Computed values

## AuS in P21/c, no. 14, temperature: 600, bands: hse06, carriers: holes, doping: 19
phonons at Γ and the response to a field (r²SCAN+rVV10) results
total (electronic + ionic) dielectric constant passed to AMSET: 12.4
effective polar optical phonon energy ħω_po: 15 meV

## CsIr5S8 in C2/m, temperature: 600, bands: hse06, carriers: holes, doping: 19
phonons at Γ and the response to a field (r²SCAN) results
total (electronic + ionic) dielectric constant passed to AMSET: 17.3
effective polar optical phonon energy ħω_po: 11 meV

## SrThN2 in R-3m, no. 166, temperature: 600, bands: hse06, carriers: holes, doping: 19
phonons at Γ and the response to a field (r²SCAN) results
total (electronic + ionic) dielectric constant passed to AMSET: 58.0
effective polar optical phonon energy ħω_po: 63 meV

## Cd3ZnSe4 in P-43m, no. 215
phonons at Γ and the response to a field (r²SCAN+rVV10) results
total (electronic + ionic) dielectric constant passed to AMSET: 9.8
effective polar optical phonon energy ħω_po: 26 meV

## Nb2SiTe4 in P21/c, no. 14, temperature: 600, bands: hse06, carriers: electrons, doping: 19
phonons at Γ and the response to a field (r²SCAN+rVV10) results
total (electronic + ionic) dielectric constant passed to AMSET: 17.7
effective polar optical phonon energy ħω_po: 33 meV

## Pb2UO2(PO4)2 in P-1
phonons at Γ and the response to a field (r²SCAN) results
total (electronic + ionic) dielectric constant passed to AMSET: 12.6
effective polar optical phonon energy ħω_po: 38 meV

## IrSbS3 in Pnma, temperature: 600, bands: hse06, carriers: electrons, doping: 19
phonons at Γ and the response to a field (r²SCAN) results
total (electronic + ionic) dielectric constant passed to AMSET: 23.9
effective polar optical phonon energy ħω_po: 16 meV

## In2S3 in R-3c
phonons at Γ and the response to a field (r²SCAN) results
total (electronic + ionic) dielectric constant passed to AMSET: 18.8
effective polar optical phonon energy ħω_po: 35 meV

## AgCu3O2 in R-3m, no. 166, temperature: 600, bands: hse06, carriers: electrons, doping: 19
phonons at Γ and the response to a field (r²SCAN+U) results
total (electronic + ionic) dielectric constant passed to AMSET: 8.4
effective polar optical phonon energy ħω_po: 24 meV

## LiCuAsP3 in P21, no. 4, temperature: 600, bands: hse06, carriers: holes, doping: 19
phonons at Γ and the response to a field (r²SCAN+rVV10) results
total (electronic + ionic) dielectric constant passed to AMSET: 12.3
effective polar optical phonon energy ħω_po: 38 meV

## Pb2TeS in Pmn21, no. 31, temperature: 900, bands: hse06, carriers: holes, doping: 19
phonons at Γ and the response to a field (r²SCAN) results
total (electronic + ionic) dielectric constant passed to AMSET: 99.7
effective polar optical phonon energy ħω_po: 18 meV

## K2TlGaSn4 in Cc, no. 9, temperature: 600, bands: hse06, carriers: holes, doping: 19
phonons at Γ and the response to a field (r²SCAN) results
total (electronic + ionic) dielectric constant passed to AMSET: 30.4
effective polar optical phonon energy ħω_po: 8 meV

## MgSb2 in I4122, temperature: 600, bands: hse06, carriers: electrons, doping: 19
phonons at Γ and the response to a field (r²SCAN+rVV10) results
total (electronic + ionic) dielectric constant passed to AMSET: 17.7
effective polar optical phonon energy ħω_po: 18 meV

## GaGe2SbTe6 in P312, no. 149
phonons at Γ and the response to a field (r²SCAN+rVV10) results
total (electronic + ionic) dielectric constant passed to AMSET: 31.4
effective polar optical phonon energy ħω_po: 16 meV

## ZnAs2 in P41212, no. 92, temperature: 600, bands: hse06, carriers: electrons, doping: 19
phonons at Γ and the response to a field (r²SCAN+rVV10) results
total (electronic + ionic) dielectric constant passed to AMSET: 11.6
effective polar optical phonon energy ħω_po: 25 meV

## K2AsP in P212121, no. 19, temperature: 600, bands: hse06, carriers: electrons, doping: 19
phonons at Γ and the response to a field (r²SCAN) results
total (electronic + ionic) dielectric constant passed to AMSET: 9.9
effective polar optical phonon energy ħω_po: 17 meV

## 2H-LiTaSe2 in P63/mmc, temperature: 300, bands: hse06, carriers: holes, doping: 19
phonons at Γ and the response to a field (r²SCAN) results
total (electronic + ionic) dielectric constant passed to AMSET: 16.9
effective polar optical phonon energy ħω_po: 39 meV

## BiSb3Te6 in C2/m, no. 12
phonons at Γ and the response to a field (r²SCAN+rVV10) results
total (electronic + ionic) dielectric constant passed to AMSET: 118.1
effective polar optical phonon energy ħω_po: 17 meV

## Zn3TeSe2 in Cc
phonons at Γ and the response to a field (r²SCAN+rVV10) results
total (electronic + ionic) dielectric constant passed to AMSET: 9.8
effective polar optical phonon energy ħω_po: 29 meV

## Pb4Te2SeS in R-3m, no. 166, temperature: 300, bands: hse06, carriers: electrons, doping: 19
phonons at Γ and the response to a field (r²SCAN+rVV10) results
total (electronic + ionic) dielectric constant passed to AMSET: 314.5
effective polar optical phonon energy ħω_po: 18 meV

## CsSnSb in P63mc, temperature: 600, bands: hse06, carriers: holes, doping: 19
phonons at Γ and the response to a field (r²SCAN+rVV10) results
total (electronic + ionic) dielectric constant passed to AMSET: 12.0
effective polar optical phonon energy ħω_po: 11 meV

## AuAsTe in C2/c, temperature: 600, bands: hse06, carriers: electrons, doping: 19
phonons at Γ and the response to a field (r²SCAN+rVV10) results
total (electronic + ionic) dielectric constant passed to AMSET: 32.4
effective polar optical phonon energy ħω_po: 15 meV

## pyrite-type ZnSe2 in Pa-3, temperature: 900, bands: hse06, carriers: electrons, doping: 19
phonons at Γ and the response to a field (r²SCAN) results
total (electronic + ionic) dielectric constant passed to AMSET: 20.9
effective polar optical phonon energy ħω_po: 21 meV

## AgCuO2 in I41/a, no. 88, temperature: 600, bands: hse06, carriers: holes, doping: 19
phonons at Γ and the response to a field (r²SCAN) results
total (electronic + ionic) dielectric constant passed to AMSET: 25.7
effective polar optical phonon energy ħω_po: 22 meV

## MgGe3Te4 in R3m, temperature: 600, bands: hse06, carriers: holes, doping: 19
phonons at Γ and the response to a field (r²SCAN+rVV10) results
total (electronic + ionic) dielectric constant passed to AMSET: 104.0
effective polar optical phonon energy ħω_po: 19 meV

## AgCu2PSe4 in Pmn21, no. 31, temperature: 600, bands: hse06, carriers: holes, doping: 19
phonons at Γ and the response to a field (r²SCAN) results
total (electronic + ionic) dielectric constant passed to AMSET: 12.3
effective polar optical phonon energy ħω_po: 19 meV

## stannite Cu2HgGeS4 in I-42m, no. 121
phonons at Γ and the response to a field (r²SCAN) results
total (electronic + ionic) dielectric constant passed to AMSET: 15.3
effective polar optical phonon energy ħω_po: 20 meV

## Si2Te3 in C2/m, temperature: 900, bands: hse06, carriers: electrons, doping: 19
phonons at Γ and the response to a field (r²SCAN) results
total (electronic + ionic) dielectric constant passed to AMSET: 7.4
effective polar optical phonon energy ħω_po: 29 meV

## Mg2CdO3 in P-3m1, no. 164
phonons at Γ and the response to a field (r²SCAN) results
total (electronic + ionic) dielectric constant passed to AMSET: 12.9
effective polar optical phonon energy ħω_po: 73 meV

## CuGaSnTe4 in I-4, no. 82, temperature: 600, bands: hse06, carriers: electrons, doping: 19
phonons at Γ and the response to a field (r²SCAN) results
total (electronic + ionic) dielectric constant passed to AMSET: 14.4
effective polar optical phonon energy ħω_po: 19 meV

## Cu3AgSnP10 in R3m, temperature: 600, bands: hse06, carriers: electrons, doping: 19
phonons at Γ and the response to a field (r²SCAN) results
total (electronic + ionic) dielectric constant passed to AMSET: 14.6
effective polar optical phonon energy ħω_po: 11 meV

## B2O3 in Pbca, no. 61, temperature: 300, bands: hse06, carriers: electrons, doping: 19
phonons at Γ and the response to a field (r²SCAN) results
total (electronic + ionic) dielectric constant passed to AMSET: 7.4
effective polar optical phonon energy ħω_po: 96 meV